DFT results

PBE0@PBE predicts that LaLuO3 (space group #156) (ε_[0001] = +1%, uniaxial) has a computed direct gap Eg,dir of 6.988 eV. As measured, unstrained LaLuO3 (perovskite, Pnma) has an optical gap of 5.6 eV.
WC gives ZrS2 (space group #164) a computed direct gap Eg,dir of 1.356 eV.